Crystal & System & Theory & Remark & Theoretical mean energy of the second-lowest majority-spin Nb d level in the gap (above the valence band edge) [eV] & Theoretical bottom of the second-lowest majority-spin Nb d level in the gap (above the valence band edge) [eV] & Theoretical top of the second-lowest majority-spin Nb d level in the gap (above the valence band edge) [eV] & Filling of the second-lowest majority-spin Nb d level in the gap [%] & Share on Nb of the second-lowest majority-spin Nb d level in the gap [%] \\
\hline
β-Ga2O3 (C2/m) with Nb on 8.33% of the Ga sites (3.2×10²¹ cm⁻³) & periodic array of neutral dopants, site beside 6 O, at the undoped r2SCAN lattice, site symmetry m, no spin-orbit coupling & HSE06 on r²SCAN geometries & not checked against measurements & 4.30 & 4.18 & 4.36 & 98 & 80 \\